formula; case; functional; shortest centre–ligand In–C bond distance [Å]; longest centre–ligand distance r_max(In–C) [Å]; smallest Cp-In-Cp angle [degrees]; largest Cp-In-Cp angle [degrees]
gaseous InCp3; name: tris(cyclopentadienyl)indium; ωB97X-D3(BJ); 2.215; 3.319; 119; 121